{"formula": "zincblende gallium phosphide", "sg": "F-43m, cubic", "case": "Au substitutional on Ga (Au_Ga)", "xc": "DFT-HSE06", "distance between Au and its nearest neighbor P in the 0 charge state [angstrom]": 2.36, "Au dopant offset from the lattice site at q = 0 [angstrom]": 0.15, "distance between Au and its nearest neighbor P in the -1 charge state [angstrom]": 2.38, "Au dopant offset from the lattice site at q = -1 [angstrom]": 0.07, "distance between Au and its nearest neighbor P in the -2 charge state [angstrom]": 2.36, "Au dopant offset from the lattice site at q = -2 [angstrom]": 0.06}